Within HSE06, cubic indium telluride (In7Te) in Fm-3m (+0.75% [110] uniaxial strain) (remark: doubtful: the k-mesh, or the interpolation on it, may be too coarse) is found to have a mean atomic volume of 28.2 Å3/atom.
Within TM, monoclinic ordered Pb2SnS1.5Se1.5 in Cm (remark: doubtful: it includes the strain energy of another functional's geometry) is found to have an E_form of -0.53 eV atom⁻¹.